As measured, Ce3Pt3Bi4 (I-43d) has a band gap of 0.01 eV (cubic Y3Au3Sb4 type, small hybridization gap, from transport, activation-type resistivity). r2SCAN+rVV10 predicts that Ce3Pt3Bi4 (space group I-43d) has a theoretical band gap of 0.00 eV. DFT-HSE06 gives the lithium ytterbium plutonium fluoride Li₂YbPuF₈ (space group I4̄) a theoretical band gap of 1.36 eV. In the lab, Ti2O3 (R-3c) shows a band gap of 0.1 eV. r2SCAN+U gives titanium(III) oxide (Ti₂O₃) (space group Cc) a theoretical band gap of 1.00 eV. DFT-HSE06 predicts that Sr₃BiO₃Cl₃ (space group Pnma) has a theoretical band gap of 5.21 eV. DFT-HSE06 gives Rb4CdNp3O12 (space group Im-3m) a theoretical band gap of 3.39 eV. DFT-HSE06 predicts that pyrochlore Cu₂Hg₂SF₆ has a theoretical band gap of 2.61 eV. DFT-r2SCAN predicts that Ni₈SbP₂ (space group C2/m) has a theoretical band gap of 0.00 eV. DFT-r2SCAN gives Sc2NH2 (space group P-3m1) a theoretical band gap of 0.00 eV. DFT-HSE06 gives Na3In3GeO8 (space group R-3m) a theoretical band gap of 3.76 eV. DFT-HSE06 predicts that C6H5O7PSSn2 (space group P-1) has a theoretical band gap of 4.18 eV. DFT-HSE06 gives the cesium cobalt vanadium selenide Cs₂CoVSe₄ (space group Fddd) a theoretical band gap of 1.05 eV. r2SCAN+rVV10 predicts that K2ReI6 (space group P21/c) has a theoretical band gap of 1.48 eV.